Calculated properties

GaN(10-10) surface without adsorbates, reaction Al(CH3)3(g) → Al(CH3)2* + CH3* (dissociative adsorption; Al(CH3)2 goes to the N atom and CH3 to the Ga atom) at two top atoms that surface each other across a trough (bare Ga and bare N), 1.32 nm² cell / r2SCAN+rVV10 / Al-N distance at the transition state (a bond that the reaction forms) 1.97 Å / C-Ga distance at the transition state (a bond that the reaction forms) 2.30 Å / Al-C distance at the transition state (a bond that the reaction breaks) 2.10 Å / lower bound on the transition state's imaginary frequency 266 cm-1